Calculated properties

| Formula | Case | Theory | Remark | Smallest-magnitude principal value of the ²⁹Si hyperfine tensor [MHz] | ²⁹Si A-tensor principal component of second-largest magnitude [MHz] | ²⁹Si principal hyperfine coupling constant of largest magnitude [MHz] |
|---|---|---|---|---|---|---|
| diamond cubic elemental silicon | Ir interstitial defect (Ir_i), charge 0, spin 1/2, about Cs symmetry, nucleus: Si with 4 Si at 2.35 to 2.36 Å, 8.12 Å from the atom with the most spin, mean of 2 alike | HSE06 | the isotropic part lacks core polarization | -11.2 | -11.3 | -15.6 |